Calculated properties

Interstitial I in Ir (space group Fm-3m) (under 1 bar of I2, if no compound forms) was studied in r²SCAN (remark: not checked against measurements; the small cell strains the interstitial, raising its energy), where its log₁₀ c_eq (dissolved I atoms per host atom, T = 100 °C) equals -178.0, its log₁₀ c_eq (dissolved I atoms per host atom, T = 400 °C) equals -101.2 and its log₁₀ c_eq (dissolved I atoms per host atom, T = 800 °C) equals -65.5. Within r2SCAN+rVV10 on rescaled r2SCAN geometries, I trapped at a vacancy in Cu (space group Fm-3m) (vacancies in equilibrium, under 1 bar each of HI and H2, if no compound forms) (remark: not checked against measurements) is found to have a log₁₀ c_eq (dissolved I atoms per host atom, T = 100 °C) of -44.7, a log₁₀ c_eq (dissolved I atoms per host atom, T = 400 °C) of -27.1 and a log₁₀ c_eq (dissolved I atoms per host atom, T = 800 °C) of -18.8. Within RPBE on rescaled r2SCAN geometries, an interstitial I atom in cubic W (space group Im-3m, #229) (1 bar I2 atmosphere, in the absence of compound formation) (remark: not checked against measurements; the small cell strains the interstitial, raising its energy) is found to have a log₁₀ c_eq (dissolved I atoms per host atom, T = 100 °C) of -195.5, a log₁₀ c_eq (dissolved I atoms per host atom, T = 400 °C) of -110.4 and a log₁₀ c_eq (dissolved I atoms per host atom, T = 800 °C) of -70.8. Within r2SCAN+rVV10 on rescaled r2SCAN geometries, an interstitial I atom in tetragonal CuAl2 (space group I4/mcm, #140) (1 bar I2 atmosphere, in the absence of compound formation) (remark: not checked against measurements; the small cell strains the interstitial, raising its energy) is found to have a log₁₀ c_eq (dissolved I atoms per host atom, T = 100 °C) of -64.7, a log₁₀ c_eq (dissolved I atoms per host atom, T = 400 °C) of -37.7 and a log₁₀ c_eq (dissolved I atoms per host atom, T = 800 °C) of -25.2.